Calculated properties

Within ωB97M-V/SMD//B3LYP-D4, the first transition state in the aqueous cleavage of the Sn-O bond of Sn(OH)3-OZn(OH)(H2O)2 (a cluster model of an oxide of In, Ga, Zn or Sn, such as IGZO or ITO) by HCl (3 further explicit waters, etchant at 1 mol/L, its parts already together, a path on which the metal first binds the new group; at this point: Sn-Cl forms) is found to have a Sn-O WBO (bond to leaving group) of 0.50 and a Wiberg bond order (WBO) of the forming tin–chlorine bond of 0.08.
Within ωB97M-V/SMD//B3LYP-D4, the intermediate of the Sn(OH)F₂-OSn(OH)₃ + F⁻ reaction (Sn–O cleavage, aqueous, SnO₂ cluster model) (3 further explicit waters, etchant at 1 mol/L, a path on which the metal first binds the new group; at this point: with the bond whole and a new group other than water on the metal) is found to have a Sn-O WBO (bond to leaving group) of 0.39, an IAO charge on the central Sn atom of 2.06 e and a leaving O atom charge (IAO) of -0.86 e.
the intermediate state in Sn-O bond cleavage by HCl(aq) in SnO modeled as the cluster Sn(OH)-OSnOH (3 further explicit waters, etchant at 1 mol/L, its parts already together, a path on which the metal first binds the new group; at this point: with the bond whole and a new group other than water on the metal) was studied in ωB97M-V/SMD//B3LYP-D4, where its Sn-O WBO (bond to leaving group) equals 0.46, its IAO charge on the central Sn atom equals 1.03 e, its leaving O atom charge (IAO) equals -0.86 e and its WBI(Sn–Cl, new bond) equals 0.61.
the first intermediate in the cleavage of the Sn–O bond of the SnO₂ cluster model Sn(OH)₃-OSn(OH)₃ by HF₂⁻ in water (2 further explicit waters, etchant at 1 mol/L, a path on which the metal first binds the new group; at this point: with the bond whole and a new group other than water on the metal) was studied in ωB97M-V/SMD//B3LYP-D4, where its Sn-O WBO (bond to leaving group) equals 0.43, its IAO charge on the central Sn atom equals 2.00 e, its leaving O atom charge (IAO) equals -0.86 e and its WBI(Sn–F, new bond) equals 0.46.